Calculated properties

According to r2SCAN, TaCo2Al5 (I4/mmm) has a density of states within about 0.2 eV of the Fermi energy of 0.161 states/eV per atom. According to PBEsol, Tl2Cu2TiSe4 (C2/m, No. 12) has a density of states within about 0.2 eV of the Fermi energy of 0.194 states/eV per atom. According to LDA, WCo2Ni (P4/mmm, No. 123) (+2.4% uniaxial strain along [001]) (remark: doubtful: the average over energy may be far from the value at the Fermi level itself, and can even change the other way) has a density of states within about 0.2 eV of the Fermi energy of 0.541 states/eV per atom. At the MS0 level, Co3Ni (P63/mmc, No. 194) (at 8 GPa) shows a density of states within about 0.2 eV of the Fermi energy of 0.497 states/eV per atom, a spin polarization around the Fermi energy of -42.44 % and a highest spin magnetic moment among all atomic sites of 1.804 μ_B. At the SG4 level, La4Ir3Zn (Pmm2, No. 25) (+3% uniaxial strain along [100]) shows a density of states within about 0.2 eV of the Fermi energy of 0.657 states/eV per atom, an elastic strain energy of 3.683 meV per atom and a uniaxial tensile stress (negative in compression) of 1.645 GPa. At the rSCAN level, Ir2Ni2Ge3Si (Pm, No. 6) (-1.5% biaxial strain in the (010) plane) shows a density of states within about 0.2 eV of the Fermi energy of 0.243 states/eV per atom. According to rMS-RPBEl, infinite-layer CaCuO2 has a density of states within about 0.2 eV of the Fermi energy of 0.176 states/eV per atom and an avg. Fermi velocity vF of 6.796 10⁵ m/s. According to r2SCAN, Ta2WSiC4 (P3m1, No. 156) (+1.5% biaxial strain in the (0001) plane) has a density of states within about 0.2 eV of the Fermi energy of 0.475 states/eV per atom, an elastic strain energy of 5.885 meV per atom and an average in-plane stress (σxx + σyy)/2 (tensile > 0) of 4.652 GPa. At the HSE06 level, ScIr2Ga4 (R-3m, No. 166) shows a density of states within about 0.2 eV of the Fermi energy of 0.355 states/eV per atom, a G_Hill of 52.15 GPa, a polycrystalline Young's modulus (Hill) of 140.9 GPa, an elastic stiffness coefficient c11 of 262.6 GPa, an elastic stiffness coefficient c12 of 147.2 GPa and an elastic stiffness coefficient c13 of 86.26 GPa. At the LDA (VWN) level, AuCuZn4 (C2/m, No. 12) shows a density of states within about 0.2 eV of the Fermi energy of 0.212 states/eV per atom. At the LDA level, Ir4Cu3Al (I4/mmm) shows a density of states within about 0.2 eV of the Fermi energy of 1.363 states/eV per atom. According to WC, hcp copper (P63/mmc, No. 194) (+4.5% biaxial strain in the (0001) plane) has a density of states within about 0.2 eV of the Fermi energy of 0.323 states/eV per atom and an avg. Fermi velocity vF of 9.467 10⁵ m/s. At the r2SCAN level, CrPt2 (Cm, No. 8) shows a density of states within about 0.2 eV of the Fermi energy of 1.254 states/eV per atom, a spin polarization around the Fermi energy of 58.02 % and a highest spin magnetic moment among all atomic sites of 3.463 μ_B. According to r2SCAN+rVV10, alpha-Ti3Au (Pm-3m, No. 221) has a density of states within about 0.2 eV of the Fermi energy of 1.461 states/eV per atom and an avg. Fermi velocity vF of 1.953 10⁵ m/s. According to LDA, TiMn2Te6 (C2/m, No. 12) (+4.5% shear strain between [010] and [001]) has a density of states within about 0.2 eV of the Fermi energy of 0.604 states/eV per atom, a spin polarization around the Fermi energy of -46.15 % and a highest spin magnetic moment among all atomic sites of 2.653 μ_B. According to r2SCAN, Sc3Ag2Si4 (C2/m) has a density of states within about 0.2 eV of the Fermi energy of 0.347 states/eV per atom.